DFT results

* CuAu6Zn2 (space group P42/mnm): DFT (r2SCAN) field gradient Vzz (Cu) 1.22 ×10²¹ V/m², field gradient's asymmetry (Cu) 0.87, quadrupole coupling size (Cu) 6.48 MHz, highest NQR line (Cu) 3.63 MHz, field gradient Vzz (Zn) 0.85 ×10²¹ V/m², field gradient's asymmetry (Zn) 0.38
* magnesium bismuth antimonide Mg14BiSb (space group P-6m2, no. 187): DFT (r2SCAN) volume 23.0 Å³ per atom